DFT results

[GGA-PBEsol] Ca2HfZrO6 (C2/m): mean electronic relative permittivity = 4.542, long-wavelength refractive index (mean over directions) = 2.131
[rVV10+U+SOC] CeSnO₄ (No. 123), under biaxial strain of -4.5% in the (001) plane, other dimensions fixed: lowest optical phonon at the zone centre (negative if imaginary) = -282.6 cm⁻¹
[r2SCAN+SOC] TaW2Ti (Pm): formation energy = -0.02 eV/atom
[HSE] WGe₂ (No. 139), under biaxial strain of +2% in the (001) plane, other dimensions fixed (remark: without LO-TO splitting): highest zone-center phonon frequency = 276 cm-1
[r2SCAN+rVV10] Ba₂Ag₅LaSe₅S (No. 8): hole mass (harmonic mean over directions) = 0.637 m_e
[r²SCAN] Cs₂MoO₂S₂ (No. 15), -1.2% equibiaxial strain in (001): longest distance from Cs to its first shell of neighbours = 3.087 Å, strain normal to the (001) plane = 0.734 %
[OFR2] V₃Mo₃Ni₂ (No. 155) (remark: doubtful: it includes the strain energy of another functional's geometry): energy of mixing from V3Ni and Mo3Ni in the Pm-3n structure = -18.52 meV/atom
[SCAN] SnSiGe₂ (No. 25), at 4.5 GPa: volume = 23.4 Å³/atom
[PBEsol+DMFT] Ti6O (P-31m), +2% uniaxial strain along [11-20], other dimensions held: largest lasting moment of a d shell in the paramagnet = 0.131 μB, largest instantaneous moment of a d shell = 1.654 μB, mass enhancement of the quasiparticles = 1.255
[r²SCAN] Hg2STe (I-42d) (remark: without LO-TO splitting): highest zone-center phonon frequency = 247 cm-1
[GGA-PBEsol] BaZnAlSi₂ (No. 119): lowest optical phonon at the zone centre (negative if imaginary) = 102.2 cm⁻¹, resistivity from phonons at 300 K (in the basal plane) = 40.08 μΩ cm, resistivity from phonons at 300 K (along c) = 37.83 μΩ cm, electron-phonon coupling constant λ = 0.830, electrons' mean free path at 300 K = 5.144 nm
[r2SCAN+D3(BJ)] WMoS4 (P-6m2), +1.5% biaxial strain in the (0001) plane: strain normal to the (0001) plane = -0.529 %
[r²SCAN] Pb₄SSe₂Te (No. 123): volume = 30.2 Å³/atom
[r2SCAN+SOC] Nb₂VAu₂ (No. 69): density of states within about 0.4 eV of the Fermi level = 0.700 states/eV per atom
[GAM] In₂Al₅P₄As₃ (No. 160): hole mass (harmonic mean over directions) = 0.282 m_e
[PET-OMAD-S (machine-learned potential)] Be₂Sn₂PAs₃ (No. 5), under biaxial strain of +3% in the (001) plane, other dimensions fixed (remark: without LO-TO splitting): highest zone-center phonon frequency = 499 cm-1